DFT results

Compound & Space group & System & Functional & Remark & Result & observed \\
\hline
HfTe$_2$ & P-3m1, trigonal & atomically thin sheet, 4-layer slab & PBE+D3(BJ) & - & WF 4.75 eV & - \\
Sr2SnBiP2 & P4mm & - & PET-OMat-S (machine-learned potential) & - & elastic modulus C$_{44}$ 12.28 GPa & - \\
MgCd$_2$Zn$_3$O$_6$ & P3m1, trigonal & aluminum substituting for zinc (site 3 of 3), dopant: Al, 16.7% & r2SCAN & doubtful & total spin moment per cell 0.102 μB; maximum site-projected spin moment 0.020 μB & - \\
Mo2Ga5 & P4/mbm & (100) surface, 4.6 Å film & LDA & - & DOS within ~0.2 eV of E$_F$ 0.467 states/eV per atom & - \\
wurtzite InAs & P6$_3$mc, hexagonal & (11-20) slab, 10.7 Å slab & r2SCAN & - & average nearest-neighbour interatomic distance 2.626 angstrom; geometric slab thickness excluding atomic radii 9.066 angstrom; closest atom–atom distance 2.594 angstrom & - \\
ilmenite-type MgTiO$_3$ & - & (0001) slab, 9.2 Å slab & PBEsol & - & calculated lowest direct bandgap 3.713 eV & bulk MgTiO3 (geikielite, R-3): band gap = 3.7 eV \\
NbPS & Immm, orthorhombic & (001) slab, 17.8 Å slab & PBE & - & surface energy γ 1.25 J/m^2 & - \\
Mg2ZnO3 & - & (10-10) film, about 10 Å thick ({211} on the underlying cubic axes) & PBEsol & - & lattice constant a 2.999 angstrom; lattice constant b 7.310 angstrom; average nearest-neighbour interatomic distance 1.989 angstrom; thickness between the outermost atoms 9.450 angstrom & - \\
SrSnSe$_2$ & R-3m, rhombohedral & (11-20) slab, 4.4 Å slab & HSE06@PBE & - & conduction band minimum below the vacuum level 2.20 eV & - \\
Ge$_2$SiN$_4$ & P2$_1$/m, monoclinic & neutral germanium antisite on the silicon site, 28-site supercell & PBEsol & - & mean outward displacement of first-shell atoms from the defect site 0.078 angstrom; maximum host-atom displacement Δr$_{max}$ 0.093 angstrom & - \\
PdSe$_2$ & Pa-3, cubic & sulfur substituting for selenium, on 1 of 16 sublattice sites & r2SCAN & - & lattice constant a 6.219 angstrom; average bond length at the dopant site (4 nearest neighbors) 2.492 angstrom; per-atom volume change ΔV/V$_0$ -0.852 % & - \\
CaCo$_2$As$_2$ & I4/mmm, tetragonal & (101) slab, 11.0 Å slab & PBEsol & - & average nearest-neighbour interatomic distance 2.382 angstrom; geometric slab thickness excluding atomic radii 10.17 angstrom; closest atom–atom distance 2.191 angstrom & - \\